Computed values

| Crystal | Case | Method | Remark | Log10 of the reaction probability per collision from the gas (300 °C) |
|---|---|---|---|---|
| dissociation of adsorbed BH3 into adsorbed BH2 and H on B-precovered Ir(211) (3.7 B atoms per nm²) | A = 1.09 nm² | harmonic transition-state theory on r2SCAN+rVV10//rev-vdW-DF2 | the same calculation in rev-vdW-DF2 missed its lab check on clean surfaces' barriers; no saddle was found on the path | 0.0 |